Calculated properties

Compound & Symmetry & Functional & Maximum zone-centre vibrational frequency of the computational cell [cm^-1] \\
\hline
orthorhombic Fe1 La1 Si3 & Fmm2 & PET-OMat-S (machine-learned potential) & 382.2 \\
tetragonal F1 Lu1 S1 & P4/nmm & r²SCAN & 390.1 \\
hexagonal Au1 C2 Na1 & P-6m2 & r²SCAN & 2023 \\
rhombohedral LaInO3 (lanthanum indium oxide) & R-3c & PBEsol & 627.3 \\